r2SCAN+rVV10 gives Zn3O2Se (P42/mnm) an E<sub>form</sub> of -1.3 eV per atom. DFT (r2SCAN) gives hexagonal yttrium nickel arsenide (YNiAs) (P6<sub>3</sub>/mmc) an E<sub>form</sub> of -1.2 eV per atom. r2SCAN+rVV10 gives the (001) facet of ScHg2Sn intermetallic (Cmcm) a surface formation energy of 0.8 J m-2. DFT (r2SCAN) gives trigonal barium nickel oxide (Ba<sub>5</sub>NiO<sub>2</sub>) (P-3m1) an atomic volume of 34 Å^3/atom. r2SCAN+U predicts that monoclinic titanium tungsten oxide (Ti<sub>3</sub>WO<sub>8</sub>) (Pm) has an atomic volume of 11 Å^3/atom. DFT (r2SCAN) predicts that monoclinic strontium scandium oxide (SrScO) (P2/c) has an atomic volume of 27 Å^3/atom. DFT (r2SCAN) gives trigonal Ti<sub>4</sub>MgLiK<sub>3</sub>Te<sub>9</sub> (P3m1) an atomic volume of 30 Å^3/atom. DFT (r2SCAN) predicts that hexagonal Fe<sub>6</sub>SiP<sub>2</sub> (P-6) has a magnetic moment per atom of 1.3 Bohr magnetons per atom.